Within PBE, the (100) surface of Sr2HfZrO6 in I4/m (8.7 Å film) is found to have a γ_surf of 1.12 J m⁻².
NaO3Br in P213 was studied in PBEsol, where its cell parameter a equals 6.673 Å, its calculated density equals 3.373 g/cm^3, its mean nearest-neighbour distance equals 1.826 Å and its mean bond length at the Br site for 3-fold coordination equals 1.682 Å. Experiment gives NaO3Br (P213) a = 6.703 Å (cubic) and a density of 3.339 g/cm³ (cubic, X-ray density).
beta-Si₃N₄ was studied in HSE06, where its calculated direct band gap equals 6.036 eV. In the lab, Si3N4 (c (cubic), Fd-3m) shows a band gap of 4.8 eV.
SrPb₃S₂Se₂ in R3̄m, rhombohedral was studied in HSE06, where its calculated widest band gap in the vicinity of the Fermi level equals 1.341 eV and its calculated gap between the highest occupied and lowest unoccupied levels equals 1.341 eV.
the (112̄0) ordered Ba₀.₅Ca₀.₅Ga₂P₂ surface in P3̄m1, trigonal (3.9 Å film) was studied in optB88-vdW (remark: doubtful: it includes the strain energy of another functional's geometry), where its γ_surf equals 0.70 J m⁻².
A sheet of In6Te3SeS2 was studied in MACE-MPA-0+D3(BJ) (machine-learned potential), where its formation energy equals -0.33 eV/atom.
Within r2SCAN+D3(BJ), a sheet of WMoTe4 in Cm (1 layer) is found to have an E_vac − E_VBM of 4.94 eV.
Within PBEsol, a (100) surface slab of TiSi (about 11 Å thick, with Ta for the outermost Ti) is found to have a mean nearest-neighbour distance of 2.617 Å, a vertical distance between the top and bottom atoms of 9.187 Å and a substituent–host NN distance in the slab of 2.591 Å.
Within LDA, MgPtHgSi in P63mc is found to have an average DOS within approximately ±0.4 eV of the Fermi level of 0.351 states/eV per atom.
Within PET-OMat-S (machine-learned potential), Ir substituting for Pt in PtAs2 in Pa-3 (1 in 8) is found to have a substitution energy E_sub of 0.21 eV.
ordered CdGe₀.₅Si₀.₅O₃ in P2₁/c, monoclinic was studied in LDA, where its calculated band gap equals 1.77 eV.
Within r2SCAN, neutral magnesium on the titanium site in Mg₂TiGeO₆ in R3, rhombohedral (40-atom cell) is found to have a total spin moment ms of the cell of 2 μ_B and a highest spin magnetic moment among all atomic sites of 0.203 μ_B.
the (112̄0) ordered HgS₀.₅Te₀.₅ surface in R3m, rhombohedral (4.4 Å film) was studied in r2SCAN, where its γ_surf equals 0.10 J m⁻².
ordered Hf₀.₇₅Ti₀.₂₅S₂ in P3̄m1, trigonal was studied in PBE+D3(BJ), where its atomic volume equals 20.7 Å3/atom.
the (100) TaVN surface in P4/nmm, tetragonal (4.6 Å film) was studied in PBE, where its γ_surf equals 2.89 J m⁻².
GeP₃ in R3̄m, rhombohedral was studied in PBE, where its average DOS within approximately ±0.2 eV of the Fermi level equals 0.215 states/eV per atom.